Simulation summary

Formula	Case	Theory	Remark	Smallest bond length between Si of the adsorbate and Rh of the surface [Å]	Smallest bond length between H of the adsorbate and Rh of the surface [Å]	max. Si-H bond length (adsorbate) [Å]	Si-Si bond length of the adsorbed species [Å]
SiH3SiH2 adsorbed on Rh(211) precovered with 1.7 hfac per nm²	1.78 nm² cell, hfac: hexafluoroacetylacetonate	rev-vdW-DF2	the layer rearranges into a higher form than its reference, and a lower one may exist; an adsorbate has partly split; an adsorbed state may be short-lived; the layer has a lower arrangement that the search missed; the search may have missed a lower arrangement of the layer	2.29	1.64	1.87	2.88